Simulation summary

YB2C2 in P4/mbm
functional: r²SCAN
resistivity temperature coefficient α at 300 K: 0.48 % per K
resistivity ρ at T = 77 K: 1.1 μΩ-cm
8 nm wire resistivity at 300 K along the best of three axes: 35 μΩ-cm
current-weighted average electron MFP ⟨ℓ⟩ at 300 K: 9.8 nm
Drude momentum relaxation time at 300 K: 11 fs
electron thermal conductivity k_e at 300 K (WF law): 43 W/m·K

hexagonal antiperovskite Ba3SbN
functional: HSE06 + SOC
number density of carriers of each sign without doping at 900 K: 1.4e+16 cm⁻³

Y2VRu3 in P6_3/mmc
functional: r²SCAN
ħω_ph at 50% of cumulative ρ(77 K): 12 meV

CsDyZnSe3 in Cmcm, at 300 K
functional: r2SCAN+rVV10
cubic anharmonicity of the forces at classical thermal amplitudes as a percentage of the harmonic term: 21
percent of heat-carrying phonon scattering due to four-phonon processes: 13
percentage contribution of tunneling to thermal conductivity: 5